Calculated properties

[DFT (r2SCAN)] tetragonal iron gallium silicide Fe5Ga2Si [P4/mmm, no. 123]: magnetic moment per atom = 1.46 μB per atom